When a (010)-oriented surface of Cl1 O3 Se1 Tb1 [Pnma] (7.0 Å slab) is calculated with DFT-HSE06, the maximum local spin moment is 5.885 μ_B.
When Ga4 In1 N1 P3 Sb1 [Cm] is calculated with DFT-PBEsol, the alloy formation enthalpy from the Cm parent compounds InGa4P4Sb and InGa4N4Sb is 25.43 meV per atom.
We ran GAM on Co2 Mn3 Ni5 Pt2 [Pm] and found that its N(E) within ~0.4 eV of E_F is 1.040 states/eV per atom, its DOS spin polarization near E_F is -45.72 % and its maximum local spin moment is 3.560 μ_B.
We ran DFT-r2SCAN on Zn substituting for Al in La2PtAl3 [R-3m] (1 in 12) and found that its substitution energy E_sub is 0.37 eV.
We ran DFT-r2SCAN on a neutral La-site vacancy in La2 Mg1 O1 Y1 [P4/mmm] (30-atom supercell, elemental reference states) and found that its E_f is 1.85 eV.
We ran DFT-r2SCAN on a (110) thin film of Co1 Ga1 Mn1 Nb1 (roughly 10 Å in thickness, outermost Co sites occupied by Rh) (remark: doubtful) and found that its work function φ is 4.49 eV.
We ran r2SCAN+rVV10 on a Fe dopant on a Ni site (12-fold site) in Ge1 Ni4 Si1 [P4mm] (1/16 substitution) and found that its N(E) within ~0.4 eV of E_F is 0.457 states/eV per atom.
We ran rVV10 on NbGeTe4 [Cmc21] and found that its formation enthalpy is -0.19 eV atom⁻¹.